Simulation summary

We ran rMS-RPBEl on AgPtRh in No. 10 (superlattice with 1/1 periodicity) and found that its E_f is 0.09 eV atom⁻¹.

When Ga2ZnIr4Fe in No. 123 is calculated with PBEsol, the E_f is -0.29 eV atom⁻¹.

When YCaSe2 in No. 123 is calculated with RPA@r²SCAN, the E_f is -2.10 eV atom⁻¹.

When HgMgCd4Se4Te2 in No. 25 (superlattice with 1/1 periodicity) is calculated with HSE06, the E_f is -0.72 eV atom⁻¹.

We ran PET-OMat-S (machine-learned potential) on CoPd2InSb in P-6m2 and found that its E_f is -0.27 eV atom⁻¹.

We ran LDA on Ga2SeS in No. 186 (remark: doubtful: it includes the strain energy of another functional's geometry) and found that its E_f is -0.63 eV atom⁻¹.

When Cu4MoNbTi6 in No. 47 (superlattice with 2/2 periodicity) is calculated with r2SCAN (remark: doubtful: it relaxed to a cell whose proportions differ from the given one's by over 8%), the E_f is -0.07 eV atom⁻¹.

We ran r2SCAN on Mo4TaTi in No. 216 and found that its E_f is 0.00 eV atom⁻¹.

We ran MS-B86bl on Co2Ta in No. 227 (remark: doubtful: it includes the strain energy of another functional's geometry) and found that its E_f is -0.20 eV atom⁻¹.

When PdNiMgSrSi2 in No. 10 (superlattice with 1/1 periodicity) is calculated with HSE06 (remark: doubtful: it includes the strain energy of another functional's geometry), the E_f is -0.61 eV atom⁻¹.

When GaAlSe3 in No. 25 (superlattice with 2/2 periodicity) is calculated with HSE06, the E_f is -0.84 eV atom⁻¹.

When GaAlCu2O4 in No. 187 (superlattice with 2/2 periodicity) is calculated with PBEsol, the E_f is -1.74 eV atom⁻¹.

When SnInBaH in No. 156 is calculated with SevenNet-l3i5 (machine-learned potential), the E_f is -0.48 eV atom⁻¹.

We ran PET-OMat-S (machine-learned potential) on PdNiCo2Hf4 in No. 25 (superlattice with 2/2 periodicity) and found that its E_f is -0.49 eV atom⁻¹.

When Cd2Hg2S2TeSe in No. 160 (superlattice with 2/2 periodicity) is calculated with r2SCAN, the E_f is -0.43 eV atom⁻¹.

When CuAuAgIn in P21/m (2 + 2 superlattice) is calculated with PET-OMAD-S (machine-learned potential), the E_f is -0.05 eV atom⁻¹.